DFT results

We ran r²SCAN on magnesium-doped Ga₂O₃ with a dopant concentration of 10^18 cm⁻³, annealed at 950 °C after growth at 1000 °C, an anion share of 0.5 and a hydrogen partial pressure of 10^0 bar (remark: hydrogen from H2 or its compound with the anion, whichever gives it the lower chemical potential) and found that its acceptor ionization energy is 0.385 eV.